Computed values

With hybrid DFT (HSE06), we obtain for K$_{3}$Mg$_{2}$Cl$_{7}$ (potassium magnesium chloride) (I4/mmm) a calculated VBM–CBM gap of 6.22 eV.
Calculations on Hf3Sn2S8 (Pbam) with hybrid DFT (HSE06) yield a calculated VBM–CBM gap of 1.39 eV.
Calculations on Ca3Cu2ZnAs3 (P-62m) with hybrid DFT (HSE06) yield a calculated VBM–CBM gap of 0.00 eV.
With hybrid DFT (HSE06), we obtain for Na$_{2}$Th$_{8}$(CN$_{2}$)$_{5}$N$_{8}$ (R$\bar{3}$m) a calculated VBM–CBM gap of 2.88 eV.
With hybrid DFT (HSE06), we obtain for LiHf$_{2}$N$_{3}$ (lithium hafnium nitride) (P$\bar{3}$m1) a calculated VBM–CBM gap of 2.88 eV.
With G0W0 with spin-orbit coupling, we obtain for K2Cd3Te4 (Pm) a calculated VBM–CBM gap of 2.52 eV. Measurements on K2Cd3Te4 (phase not stated) find a band gap of 2.26 eV.
With hybrid DFT (HSE06), we obtain for LaGdAl2O6 (R32) a calculated VBM–CBM gap of 5.87 eV.
Calculations on CuHgAlTe$_{3}$ (copper mercury aluminum telluride) (C222$_{1}$) with HSE06 with spin-orbit coupling yield a calculated VBM–CBM gap of 1.06 eV.
Calculations on Li2Cu2SiTe3Se (Pmn21) with hybrid DFT (HSE06) yield a calculated VBM–CBM gap of 1.63 eV.
Calculations on Li$_{4}$Ca$_{2}$Cu$_{6}$As$_{4}$S$_{13}$ (I$\bar{4}$2m) with hybrid DFT (HSE06) yield a calculated VBM–CBM gap of 2.34 eV.
Calculations on MgWN$_{2}$ (magnesium tungsten nitride) (P$\bar{6}$m2) (start: r²SCAN) with GW (G0W0 from r2SCAN) yield a calculated VBM–CBM gap of 1.32 eV.
Calculations on Sr$_{4}$SiSe$_{2}$ (I$\bar{4}$2d) with hybrid DFT (HSE06) yield a calculated VBM–CBM gap of 1.43 eV.
With HSE06+D3, we obtain for LuYO$_{3}$ (lutetium yttrium oxide) (R$\bar{3}$) a calculated VBM–CBM gap of 6.06 eV.
With hybrid DFT (HSE06), we obtain for IrSiSe3 (R-3) a calculated VBM–CBM gap of 1.57 eV.
Calculations on Tl2ZrO5 (Pnma) with DD-r2SCANH with spin-orbit coupling yield a calculated VBM–CBM gap of 1.86 eV.
With hybrid DFT (HSE06), we obtain for ilmenite-type zinc metagermanate a calculated VBM–CBM gap of 4.44 eV.